Simulation summary

WMo$_{2}$Si$_{6}$ in C222, +0.5% (010) biaxial strain
functional: PBEsol
E(ε) − E(0): 1.026 meV per atom
average in-plane stress (σ$_{xx}$ + σ$_{yy}$)/2 (tensile > 0): 2.580 GPa